r2SCAN meta-GGA run on BaFe(CO3)2 (No. 148) finished: volume = 12.5 Å^3/atom